Simulation summary

* zircon VScO4, point defect Si_V: HSE06 (remark: further charges may be stable) full width at half maximum of the emission band at 300 K for electron capture at charge 0 0.73 eV
* ZnCd2MgSe4 (I-4, #82), point defect Li_Cd, 2c site (0, 0.5, 0.25), most favorable growth conditions for this defect: r²SCAN+rVV10 with HSE06 band edges (remark: further charges may be stable) formation energy at the VBM for charge state +1 1.39 eV, formation energy at the VBM for charge state 0 1.04 eV, formation energy at the VBM for charge state -1 1.42 eV